First-principles data

[DFT (r2SCAN)] tetragonal Be2CuCo (P4/mmm): volume = 9.1 Å³/atom
[DFT (r2SCAN)] tetragonal manganese aluminum (I41/amd): volume = 13.9 Å³/atom
[r2SCAN+rVV10] tetragonal GaMg2NaTe4 (I-4): volume = 33.6 Å³/atom
[r2SCAN+rVV10] orthorhombic PbCa6Li12Si5S24 (P222): volume = 19.5 Å³/atom